Within r²SCAN+rVV10, a free-standing (010) slab of polar orthorhombic (Pca21) ZrO2 with 5 cation layers (polar axis [001], no adsorbates) (remark: not checked against measurements; it may have no barrier to the lower form; only metastable) is found to have a polar displacement of the cations relative to the anions in the film's middle (in-plane magnitude) of 0.304 Å and a polar displacement of the cations relative to the anions in the film's middle (out-of-plane magnitude) of 0.007 Å.

A hydroxyl's H at interstitial H (charge +1) in a-In-Zn-O (cation ratio In:Zn = 1:2) was studied in LAK on r²SCAN geometries (remark: such values missed their lab check, which had only other elements; a learned potential made the glass; some sites aren't minima in HSE06; some sites include a lasting rearrangement of the glass), where its size of the quadrupole coupling C_Q of ²H (mean over the 9 sites where its O is bonded to 1 In and 2 Zn) equals 0.256 MHz and its size of the quadrupole coupling C_Q of ²H (mean over the 6 sites where its O is bonded to 3 Zn) equals 0.180 MHz.

Within r²SCAN+rVV10, the band of the symmetric C-H stretch of CH3 bonded to Ge (one mode per cell) at the reacting site after the step SiH3CH3(g) → SiH3* + CH3* (at neighbouring atoms of two dimers in one row (bare Ge and bare Ge)) on otherwise H-covered Si(001)-2×1 (2.4 nm² cell) (remark: not checked against measurements; the product may have lower forms) is found to have an infrared intensity (per cell, field normal to the surface) of 3.1 km/mol.

Ag on Zn's site in wurtzite ZnO (P63mc) (charge -1, no free-carrier scattering, 1e20 defects/cm³, averaged over directions) was studied in r²SCAN + T-matrix and Boltzmann transport (remark: this method missed its lab check on dopants that give free carriers; the defect's scattering is probably a little low; rough, as an atom is too loosely held to be harmonic), where its lattice thermal conductivity at 300 K (free paths limited by boundaries to 20 nm) equals 8.94 W/(m K), its lattice thermal conductivity at 300 K (free paths limited by boundaries to 100 nm) equals 15.2 W/(m K) and its lattice thermal conductivity at 300 K (free paths limited by boundaries to 1000 nm) equals 21.1 W/(m K).

The complex formed by a Ga vacancy defect and Zr substituting for Ga (Vac_Ga–Zr_Ga) in beta-gallium sesquioxide (C2/m, #12) (4-fold O-coordinated Ga site (mean distance 1.84 Å) and 4-fold O-coordinated Ga site (mean distance 1.84 Å), total magnetic moment 2 μB for q = 0 and 1 μB for q = -1) was studied in DD-r²SCAN (remark: it has rearranged away from the named sites; one charge is never the lowest (negative U)), where its mass-weighted displacement ΔQ between the charge states (0/-1) equals 2.74 amu^½ Å and its largest displacement of an atom between the charge states (0/-1) equals 0.21 Å.

Within LAK on r²SCAN geometries, an O atom (bonded to 1 In and 2 Ga; to 2 In and 1 Ga without the defect; 2.47 Å from the defect) at interstitial H (charge -1; as H on metal; nearest metals In at 1.8 Å, In at 2.1 Å, Ga at 2.7 Å, Ga at 2.8 Å and In at 3.2 Å) in amorphous phase of In-Ga-Zn-O with 2:3:1 cation stoichiometry (remark: such values missed their lab check; a learned potential made the glass; the structure isn't a minimum in HSE06; usually not the lowest form at this charge; includes a lasting rearrangement of the glass) is found to have a quadrupole coupling C_Q of ¹⁷O of 4.51 MHz.

Within r²SCAN ΔSCF, a hydroxyl's O at interstitial H (charge -1; with two electrons trapped on metals) in non-crystalline InGaZnO4 formed by cooling at 3 kelvin per picosecond (remark: a learned potential made the glass; without the cell's charged background, about 0.2 eV higher per unit of positive charge; some sites may ionize in a larger cell; some sites aren't minima in HSE06; most sites include a lasting rearrangement of the glass; most sites are probably less stable than at charge +1) is found to have a core-level O 1s binding-energy shift (relative to its element's mean in the defect-free film, mean over 33 sites) of 1.07 eV, a core-level O 1s binding-energy shift (relative to its element's mean in the defect-free film, lowest of 33 sites) of 0.02 eV, a core-level O 1s binding-energy shift (relative to its element's mean in the defect-free film, highest of 33 sites) of 2.14 eV, a core-level O 1s binding-energy shift (relative to its element's mean in the defect-free film, mean over the 4 sites where it's bonded to 1 Ga and 1 Zn) of 1.23 eV and a core-level O 1s binding-energy shift (relative to its element's mean in the defect-free film, mean over the 4 sites where it's bonded to 2 In and 1 Zn) of 1.38 eV.

A Zn atom (bonded to 4 O; 3.34 Å from the defect) at an O vacancy holding one H (charge -1; as H on metal; the missing O was bonded to 2 In and 2 Zn; nearest metals Zn at 1.8 Å, In at 1.8 Å, Zn at 2.3 Å, In at 2.3 Å and Zn at 3.3 Å) in a-In-Zn-O (cation ratio In:Zn = 2:1) was studied in DFT-r2SCAN (remark: such values missed their lab check; a learned potential made the glass; the structure isn't a minimum in HSE06; it may ionize in a larger cell; metals trap two of the electrons, and in HSE06 such forms are almost never as stable as charge +1; the sign means little, as η is near 1), where its quadrupole coupling C_Q of ⁶⁷Zn equals 21.7 MHz and its field-gradient asymmetry η equals 0.95.

Within DFT-HSE06, an O vacancy with added 2 H near the interface of monoclinic HfO2(001) on amorphous SiO2 (2.0 Å into the amorphous SiO2 from interface 1) (remark: one site in one model; shallow levels aren't counted; the passivant doesn't stay bonded at the defect) is found to have a stable charge with the Fermi level at the VBM of monoclinic HfO2 of 4 e and a stable charge with the Fermi level at the CBM of monoclinic HfO2 of 0.00 e.

the ligand-exchange pathway from GaH(CH3)2 + SiH4 to GaH2(CH3) + SiH3CH3 in the gas phase was studied in transition-state theory with Eckart tunneling on r²SCAN-D4//ωB97X-D3(BJ) (remark: not checked against measurements), where its log10 of the rate constant in cm³ molecule⁻¹ s⁻¹ (100 °C, high-pressure limit) equals -28.0, its log10 of the rate constant in cm³ molecule⁻¹ s⁻¹ (200 °C, high-pressure limit) equals -25.0, its log10 of the rate constant in cm³ molecule⁻¹ s⁻¹ (300 °C, high-pressure limit) equals -22.9 and its log10 of the rate constant in cm³ molecule⁻¹ s⁻¹ (400 °C, high-pressure limit) equals -21.5.

Within r²SCAN+rVV10, the reaction As-Se + HCl → As-Cl + H-Se of one molecule with one As-Se bond in amorphous phase of As2Se3 (breaking one 2.43 Å bond picked so that both TS and product lie low in energy, where the target As has 3 bonds to Se and the outgoing Se has 2 to As meeting at 88°) (remark: barely checked against measurements; a learned potential made the glass; probably about 0.2 eV too low, to judge by coupled cluster on molecules; the highest of 2 saddles; a higher saddle may lie on the way) is found to have a transition-state energy (relative to the free gas and the empty glass) of 0.44 eV and an activation barrier (from the molecule's lowest state beside the bond) of 0.50 eV.

Within DFT-PBEsol, the band of the Si-O stretch of OH bonded to Si (mixed with the motion of the slab's own bonds; 3 modes per cell) at the reacting site after the step Al-O-H* + HfCl4 → Al-O-HfCl3* + HCl (earlier: AlMe3 monomer binds at O-H and loses Me as CH4, then H2O replaces the grafted group's Me with OH, releasing CH4 (twice)) on (101)-oriented alpha-cristobalite SiO2 with 4.9 Q3 Si-OH surface sites per nm² (simulation cell of 1.6 nm²) (remark: not checked against measurements; the product may have lower forms) is found to have an infrared intensity (per cell, field normal to the surface) of 35 km/mol.

Within harmonic transition-state theory on r²SCAN+rVV10//rev-vdW-DF2, the reaction Al(CH3)2Cl* → Al(CH3)2* + Cl* on Al-terminated θ-CuAl2(001) precovered with 2.2 Me-amd per nm² (1.83 nm² cell, Me-amd: N,N'-dimethylacetamidinate) (remark: the same calculation in rev-vdW-DF2 missed its lab check on clean surfaces' barriers; the layer has a lower arrangement that the search missed; counts from the reactant's rearranged layer; the top may be too high, as its layer is in a higher form than the reactant's; may be too fast, as any rise to the separated fragments isn't counted) is found to have a log10 of the reaction probability per collision from the gas (300 °C, if the layer doesn't block it) of 0.0.

Interstitial Li in zinc-blende CdS (F-43m) was studied in DD-RSH-CAM, where its distance from the Li atom to its nearest neighbour, S (charge +1) equals 2.45 Å.

The reaction SiCl4 → SiCl3* + Cl* (dissociative adsorption) on bare Cu(111) surface (surface supercell of 0.88 nm²) was studied in transition-state theory on rev-vdW-DF2//r²SCAN+rVV10 (remark: r2SCAN+rVV10 missed its lab check on barriers), where its log10 of the rate of crossing the barrier in s⁻¹ (from the gas at 1 Torr, per free site, 100 °C) equals -4.6, its log10 of the rate of crossing the barrier in s⁻¹ (from the gas at 1 Torr, per free site, 200 °C) equals -3.2, its log10 of the rate of crossing the barrier in s⁻¹ (from the gas at 1 Torr, per free site, 300 °C) equals -2.2, its log10 of the rate of crossing the barrier in s⁻¹ (from the gas at 1 Torr, per free site, 400 °C) equals -1.4, its log10 of the rate constant of crossing the barrier in s⁻¹ (from the adsorbed state, 100 °C) equals 2.1 and its log10 of the rate constant of crossing the barrier in s⁻¹ (from the adsorbed state, 200 °C) equals 4.4.

Within DFT-r2SCAN, interstitial F next to interstitial O in diamond-cubic Ge (Fd-3m) (at the measured lattice, charge +1, Cs symmetry, local vibrational mode: the highest of 4, an asymmetric Ge-O-Ge stretch) is found to have an isotope shift of the harmonic wavenumber (¹⁸O in place of ¹⁶O at the defect's O) of -39.0 cm-1.

Within LAK on r²SCAN geometries, an O atom (bonded to 2 Ga and 2 Zn; 2.74 Å from the defect) at an O vacancy holding one H (charge +1; as H on metal; the missing O was bonded to 3 Ga; nearest metals Ga at 1.8 Å, Ga at 1.9 Å, Ga at 2.5 Å, Zn at 3.4 Å and Zn at 3.6 Å) in amorphous Ga-Zn oxide (Ga:Zn = 1:2) (remark: such values missed their lab check; a learned potential made the glass; includes a lasting rearrangement of the glass) is found to have a quadrupole coupling C_Q of ¹⁷O of -3.21 MHz.

The reaction Sr-O + NH3 → Sr-NH2 + H-O of one molecule with one Sr-O bond in amorphous SrTiO3 (at one 2.5 Å bond picked as typical, with the attacked Sr bonded to 8 O, and the leaving O to 1 Ti and 3 Sr at angles of 94°, 106° and 114° to the bond) was studied in r²SCAN on r²SCAN+rVV10 geometries (remark: the same calculation in r2SCAN+rVV10 missed its lab check on reaction energies; a learned potential made the glass; other bonds change too; the search is unsure in glasses with a metal), where its reaction energy (from the free gas and the empty glass, negative if favourable) equals 1.69 eV.

BH2OC(CH3)(CHC(CH3)(O))* → BHOC(CH3)(CHC(CH3)(O))* + H* on Mo(111) was studied in optB88-vdW//rev-vdW-DF2 (remark: the same calculation in rev-vdW-DF2 missed its lab check; a lower, chelated state may have been missed), where its activation barrier from the adsorbed reactant equals 0.07 eV.

Sc substituting for In (Sc_In) in zinc blende indium monophosphide (charge 0, atom: In with 4 P at 2.56 Å, 4.2 Å from the defect) was studied in r²SCAN ΔSCF (remark: such values missed their lab check, which had only other elements; one k-point can split like atoms by about 0.3 eV), where its core-level In 3d binding-energy shift (relative to the perfect crystal) equals 0.01 eV, its initial-state part of the In 3d shift (relative to the perfect crystal) equals 0.01 eV and its final-state (screening) part of the In 3d shift (relative to the perfect crystal) equals 0.00 eV.

Within harmonic transition-state theory on RPBE//rev-vdW-DF2, the reaction HI* → H* + I* on Rh(111) precovered with 3.0 PF3 per nm² (1.01 nm² cell) (remark: the saddle is mainly another motion than the bond's breaking) is found to have a log10 of the forward rate constant in s⁻¹ (200 °C) of 13.0, a log10 of the forward rate constant in s⁻¹ (300 °C) of 13.1, a log10 of the forward rate constant in s⁻¹ (400 °C) of 13.1 and a log10 of the backward rate constant in s⁻¹ (300 °C, per site at unit coverages) of -1.6.

La_Ti substitutional defect in amorphous Ru50Ti50 (average over sites) was studied in RPBE on r²SCAN geometries (remark: not checked against measurements; a learned potential made the glass; only 1 site gave a value), where its substitution energy (against bulk La and bulk Ti) equals 2.08 eV.

Within RPBE//rev-vdW-DF2, Al(CH3)2Cl* → Al(CH3)Cl* + CH3* on the (111) face of Al3Sc, Al/Sc-terminated, with 8.6 CH3 nm⁻² preadsorbed (A = 1.16 nm²) (remark: the reactant is unbound in this method, so this means little) is found to have an activation barrier from the adsorbed reactant of 2.91 eV.

Within DFT-r2SCAN, AlP (F-43m) with 6.25% of the P atoms replaced by Si (1.5×10²¹ cm⁻³) (periodically repeated neutral dopants, lattice constants fixed at the undoped r2SCAN values, no SOC) (remark: not checked against measurements; its carriers are neither clearly free nor bound) is found to have a shift of the conduction band edge on doping (aligned at the host's cores) of 0.068 eV, a spectral weight kept by the conduction band edge of 99 % and a share of the conduction band edge on Si of 2.1 %.